N₈Si₃Zr₃ [R3], Ge_Si, 1 of 6 replaced by SevenNet-0 (machine-learned potential) -> substitution energy E_sub 1.8 eV